Y3ScIr4 (P4/mmm) by vdW-DF-cx -> electronic DOS in a window of about ±0.2 eV centered on the Fermi energy 0.329 states/eV per atom